First-principles data

When tetragonal Sc2Rh4Zn2B in I4/mmm, tetragonal is calculated with GGA-PBEsol, the density of states within about 0.4 eV of the Fermi level is 0.358 states/eV per atom.
We ran optB88-vdW on gold incorporated on the molybdenum sublattice (AuMo) in trigonal molybdenum hemicarbide in P-31m, trigonal (1 in 18) and found that its density of states within about 0.4 eV of the Fermi level is 0.609 states/eV per atom.
We ran r2SCAN meta-GGA on the (110) facet of tetragonal SrCa2Au3 in P4/mmm, tetragonal (5.1 Å film) and found that its mean distance to the nearest neighbour is 2.949 Å, its distance between the film's outermost nuclei is 2.957 Å and its shortest distance between two atoms is 2.899 Å.
We ran HSE06 hybrid DFT on lead incorporated on the tin sublattice (PbSn) (8-fold site) in orthorhombic La2Rh4AgSn3 in C222, orthorhombic (1 in 9) and found that its substitution energy is 0.58 eV.
We ran r2SCAN meta-GGA on a neutral helium interstitial defect (He_{i}) in tetragonal Ir4Ga3Al in P4/mmm, tetragonal (32-atom cell, from the pure elements) and found that its defect formation energy is 4.78 eV.
We ran GGA-PBEsol on Tl substituting for Al (next to 2 Al and 10 Pt) in Pt5Al3 in Pbam (1 in 12) and found that its substitution energy is 2.75 eV.
When arsenic incorporated on the tin sublattice (AsSn) (site 3 of 4) in tetragonal MgLa2Sn9 in P4/mmm, tetragonal (1 in 18) is calculated with SevenNet-l3i5 (machine-learned potential), the substitution energy is -0.10 eV.
When a neutral Mg vacancy (next to 5 Al, 5 Mg and 2 Sr) in SrMg7Al5 in Cm (26-atom cell, from the pure elements) is calculated with r2SCAN meta-GGA, the defect formation energy is 0.86 eV.
When cubic ScIrCoSn in F-43m, cubic is calculated with SevenNet-l3i5 (machine-learned potential), the lowest optical phonon at the zone centre (negative if imaginary) is 63.13 cm⁻¹.
We ran r2SCAN-L on a neutral hafnium interstitial (Hf_{i}) in tetragonal HfIrGa5 in P4/mmm, tetragonal (28-atom cell, from the pure elements) (remark: doubtful: it includes the strain energy of another functional's geometry) and found that its defect formation energy is 0.14 eV.
We ran GGA-PBEsol on MnPdAl2 in P4/mmm and found that its density of states within about 0.2 eV of the Fermi level is 0.441 states/eV per atom, its mean Fermi velocity is 4.443 10⁵ m/s, its spin polarisation near the Fermi level is -43.70 % and its largest spin moment on one atom is 2.019 μB.
We ran HSE06 hybrid DFT on Mg2HgZn2Se5 in I-4m2 and found that its calculated smallest direct gap is 1.856 eV.
We ran r2SCAN+rVV10 on the (100) facet of tetragonal ThOsSi3 in I4mm, tetragonal (12.6 Å film) and found that its work function is 4.24 eV.
When monoclinic Au3InAl in P2_1/m, monoclinic is calculated with HSE06 hybrid DFT, the density of states within about 0.2 eV of the Fermi level is 0.228 states/eV per atom.
When cubic LaYOs4 in F-43m, cubic is calculated with r2SCAN+SOC, the density of states within about 0.4 eV of the Fermi level is 0.980 states/eV per atom.
We ran r2SCAN+rVV10 on a neutral platinum interstitial (Pt_{i}) in tetragonal ZrPt5As in P4/mmm, tetragonal (28-atom cell, from the pure elements) (remark: doubtful: it includes the strain energy of another functional's geometry) and found that its defect formation energy is 2.30 eV.